Calculated properties

* SnTa8 [I4/mmm]: r2SCAN meta-GGA mean atomic volume 18 Å³ per atom
* InCo2Ta [Fm-3m]: GGA-PBEsol DOS near EF (about ±0.4 eV) 0.564 states/eV per atom, spin polarisation of the electronic states near the Fermi level -9.28 %, VRH shear modulus G 90.62 GPa, aggregate Young's modulus Y (VRH) 236.8 GPa, stiffness matrix element C11 287.7 GPa, stiffness matrix element C12 162.3 GPa
* Sc6SiSe3S2(010) [C2/m], 11.2 Å thick layer: HSE06 hybrid DFT (remark: doubtful: it includes the strain energy of another functional's geometry) surface energy γ 1.0 J/m^2
* Mo8Ta [I4/mmm]: GGA-PBEsol DOS near EF (about ±0.4 eV) 0.590 states/eV per atom
* ZnAg8Au2 [C2/m]: r2SCAN meta-GGA formation energy from the elements 0.0 eV atom⁻¹
* Al3FeZr2 [R-3m], neutral missing iron atom, relative to the pure elements, supercell of 24 atoms: HSE06 hybrid DFT (remark: doubtful: it includes the strain energy of another functional's geometry) E_form 1.5 eV
* Al2GaInN4 [I-42m], neutral missing indium atom, 40-atom supercell: HSE06 hybrid DFT average outward relaxation of the first-neighbor shell around the defect 0.088 Å, largest atomic shift in the host crystal 0.088 Å
* LaRu2GeSi [I4mm], (100) surface, 4.2 Å film: r2SCAN+SOC (remark: doubtful: it includes the strain energy of another functional's geometry) surface energy γ 2.0 J/m^2
* InSc2Se(11-20) [R-3m], 7.3 Å thick layer: DFT-LDA work function 3.6 eV
* Cu2Co5 [R-3m]: SevenNet-l3i5 (machine-learned potential) formation energy from the elements 0.0 eV atom⁻¹
* Zr2N2O [C2/m]: r2SCAN meta-GGA a 10.66 Å, b 4.249 Å, unit-cell edge length c 6.912 Å
* In2Al3P5 [C2]: DD-r2SCANH calculated largest eigenvalue gap in the neighborhood of the Fermi level 2.580 eV, calculated energy of the lowest unoccupied state relative to the highest occupied state 2.580 eV